Calculated properties

Within LDA, ZnO (P4/nmm) is found to have a lowest optical phonon at the zone centre (negative if imaginary) of -238.8 cm⁻¹.
Within SevenNet-l3i5 (machine-learned potential), Al5GaWO12 (P1, triclinic) is found to have a lowest optical phonon at the zone centre (negative if imaginary) of 153.8 cm⁻¹.
half-Heusler TiPtSn was studied in PBEsol, where its lowest optical phonon at the zone centre (negative if imaginary) equals 184.1 cm⁻¹, its mean electronic relative permittivity equals 19.93, its long-wavelength refractive index (mean over directions) equals 4.465 and its birefringence (extraordinary less ordinary index) equals 0.000.
Within AM05, CuAu-I ordered In$_{0.5}$Ga$_{0.5}$As (P$\bar{4}$m2) is found to have a lowest optical phonon at the zone centre (negative if imaginary) of 60.42 cm⁻¹.
Within PBEsol, RuCoAl2 (P4/mmm) (at 6 GPa) is found to have a lowest optical phonon at the zone centre (negative if imaginary) of 192.7 cm⁻¹.
Within PET-MAD-S 1.6 (machine-learned potential), Y$_{2}$PICl$_{2}$ (Pmmm) is found to have a lowest optical phonon at the zone centre (negative if imaginary) of -89.02 cm⁻¹.
PbTiO2S (P4/mmm) was studied in PBEsol, where its lowest optical phonon at the zone centre (negative if imaginary) equals -291.8 cm⁻¹.
Al$_{3}$As$_{2}$Sb (P3m1) (ε$_{biax}$ = -3% in the (11$\bar{2}$0) plane) was studied in PET-OMat-S+D3(BJ) (machine-learned potential), where its lowest optical phonon at the zone centre (negative if imaginary) equals 39.49 cm⁻¹.
Within PET-OMat-S (machine-learned potential), NbMo$_{3}$N$_{4}$ (P$\bar{6}$m2) is found to have a lowest optical phonon at the zone centre (negative if imaginary) of 118.8 cm⁻¹.
Within PBEsol, CuAlTe$_{2}$ (P3m1) (ε$_{biax}$ = -3% in the (0001) plane) is found to have a lowest optical phonon at the zone centre (negative if imaginary) of 33.59 cm⁻¹.
fluorite-type Al$_{2}$Cu (ε$_{biax}$ = +3% in the (001) plane) was studied in PBEsol, where its lowest optical phonon at the zone centre (negative if imaginary) equals 243.4 cm⁻¹.
PbZrO3 (Amm2) was studied in CHGNet 0.3.0 (machine-learned potential), where its lowest optical phonon at the zone centre (negative if imaginary) equals -35.79 cm⁻¹.
LaGaAl2O6 (R3) was studied in MACE-MPA-0+D3(BJ) (machine-learned potential), where its lowest optical phonon at the zone centre (negative if imaginary) equals 120.9 cm⁻¹.
Within PBEsol, Tl$_{3}$AsS$_{3}$ (R3m) (ε$_{biax}$ = +2% in the (11$\bar{2}$0) plane) is found to have a lowest optical phonon at the zone centre (negative if imaginary) of 21.04 cm⁻¹.
Within MACE-MPA-0 (machine-learned potential), PdSc$_{2}$SnO$_{6}$ (P$\bar{6}$m2) is found to have a lowest optical phonon at the zone centre (negative if imaginary) of 75.05 cm⁻¹.
Within PET-OMAD-S+D3(BJ) (machine-learned potential), GaAlNP (P3m1) (ε$_{biax}$ = +2% in the (0001) plane) is found to have a lowest optical phonon at the zone centre (negative if imaginary) of 113.4 cm⁻¹.
fergusonite LuTaO$_{4}$ (C2/c) was studied in PBEsol, where its lowest optical phonon at the zone centre (negative if imaginary) equals 102.4 cm⁻¹.
ordered Mg$_{0.5}$Zn$_{0.5}$O (P3m1) (-3% strain applied along the [0001] axis) was studied in PBEsol, where its lowest optical phonon at the zone centre (negative if imaginary) equals 136.1 cm⁻¹ and its mean electronic relative permittivity equals 3.816.
Within PBEsol, Sc2GaN3 (P-3m1) (-1.6% uniaxial strain along [11-20]) is found to have a lowest optical phonon at the zone centre (negative if imaginary) of 101.0 cm⁻¹.
LiPF$_{6}$ (R$\bar{3}$) (ε$_{biax}$ = +2% in the (0001) plane) was studied in PBE, where its lowest optical phonon at the zone centre (negative if imaginary) equals 43.40 cm⁻¹, its mean electronic relative permittivity equals 1.832, its long-wavelength refractive index (mean over directions) equals 1.354 and its birefringence (extraordinary less ordinary index) equals 0.000.
Within PBEsol, Zr$_{2}$TaNbN$_{4}$ (P$\bar{6}$m2) is found to have a lowest optical phonon at the zone centre (negative if imaginary) of 97.37 cm⁻¹.
Within r²SCAN, NiAs-type PtBi is found to have a lowest optical phonon at the zone centre (negative if imaginary) of 67.77 cm⁻¹.
Within PET-OMAD-S (machine-learned potential), ordered Hf$_{0.25}$Ti$_{1.75}$N (Imm2) is found to have a lowest optical phonon at the zone centre (negative if imaginary) of -179.4 cm⁻¹.
BaBiO$_{2}$Cl (Cmcm) was studied in r²SCAN+D4, where its lowest optical phonon at the zone centre (negative if imaginary) equals 79.10 cm⁻¹.
Within SevenNet-0 (machine-learned potential), BaMnAu2 (P4/mmm) is found to have a lowest optical phonon at the zone centre (negative if imaginary) of 36.72 cm⁻¹.
KLiNb$_{2}$O$_{6}$ (R3) was studied in MACE-MPA-0 (machine-learned potential), where its lowest optical phonon at the zone centre (negative if imaginary) equals 45.82 cm⁻¹.
In2GaAlS6 (P-6m2) was studied in PBE+D3(BJ)-ATM, where its lowest optical phonon at the zone centre (negative if imaginary) equals -117.8 cm⁻¹.
Within MACE-MPA-0 (machine-learned potential), ZrO$_{2}$ (Fm$\bar{3}$m) (same cell size and shape as CeO$_{2}$) is found to have a lowest optical phonon at the zone centre (negative if imaginary) of -154.3 cm⁻¹.
Sr$_{2}$TiPbO$_{6}$ (I4/m) was studied in SevenNet-l3i5+D3(BJ) (machine-learned potential), where its lowest optical phonon at the zone centre (negative if imaginary) equals -74.75 cm⁻¹.
LiBe$_{2}$Ge$_{2}$ (P4/nmm) was studied in PET-OMAD-S (machine-learned potential), where its lowest optical phonon at the zone centre (negative if imaginary) equals 70.23 cm⁻¹.
MgAgP (P$\bar{6}$2m) was studied in PET-OMat-S (machine-learned potential), where its lowest optical phonon at the zone centre (negative if imaginary) equals 38.59 cm⁻¹.
Within SevenNet-0+D3(BJ) (machine-learned potential), HfGeO$_{4}$ (Pc) is found to have a lowest optical phonon at the zone centre (negative if imaginary) of 98.14 cm⁻¹.